Calculated properties

zinc-blende CdS (ε_[110] = +2%, uniaxial) was studied in SOGGA11-X, where its calculated min. direct gap equals 3.807 eV. In the lab, unstrained CdS (zincblende, F-43m) shows a band gap of 2.37 eV.
MnAgO2 (C2/m) was studied in MS-PBEl (remark: not the ground state), where its V/N equals 12.8 A^3/atom.
Ni4AuPdRh2Ge4 (I4mm) was studied in LDA (remark: doubtful: it includes the strain energy of another functional's geometry), where its alloy formation enthalpy from the P4mm parent compounds RhPdNi2Ge2 and RhAuNi2Ge2 equals -5.046 meV atom⁻¹.
Within GW (G₀W₀@r²SCAN), Hf2BiNaO6 (Imm2) (ε_[001] = -2%, uniaxial) is found to have a calculated min. direct gap of 4.545 eV.
Ga2Ir2Sc (I4/mmm) (same cell size and shape as LaIr2Ga2) was studied in r²SCAN, where its lowest Γ-point phonon frequency excluding acoustic modes (imaginary reported as negative) equals -81.43 cm^-1.
Within HSEsol, SrNiZnAl2 (I4mm) (on the lattice of SrPtZnAl2) is found to have a lowest Γ-point phonon frequency excluding acoustic modes (imaginary reported as negative) of 106.7 cm^-1.
Within HSE06, PdCrHf2 (Fm-3m) is found to have a bulk elastic modulus of 156 GPa.
Within HSE06+D3(BJ), Ga4TeSeS2 (Cm) is found to have a lowest Γ-point phonon frequency excluding acoustic modes (imaginary reported as negative) of 60.20 cm^-1.
Within r²SCAN, GaAl3PSb3 (Amm2) is found to have a V/N of 27.0 A^3/atom.
Ag2InYSr2Se6 (Cm) was studied in PBEsol (remark: without LO-TO splitting), where its top zone-centre optical mode equals 200 cm^-1.
Within PBEsol, Li5Mn (Cmmm) (remark: not the ground state) is found to have a density of states within about 0.2 eV of the Fermi energy of 0.689 states/eV per atom, a spin polarization around the Fermi energy of -37.21 % and a largest atomic spin magnetic moment of 4.202 Bohr magnetons.
AsCl2Br (P1) (at 2 GPa) was studied in PET-OMat-S+D3(BJ) (machine-learned potential), where its V/N equals 26.3 A^3/atom.
Within SOGGA, GaIn3AsSb3 (Pm) (remark: without LO-TO splitting) is found to have a top zone-centre optical mode of 213 cm^-1.
Within SevenNet-l3i5 (machine-learned potential), Ru3Ga (Fm-3m) is found to have a formation energy per atom of 0.07 eV/atom.
CdSiP2 chalcopyrite (ε_[100] = +0.5%, uniaxial) was studied in PET-OMAD-S (machine-learned potential), where its V/N equals 21.0 A^3/atom.
Pt5MgAs (P4/mmm) was studied in MACE-MPA-0 (machine-learned potential), where its V/N equals 16.1 A^3/atom.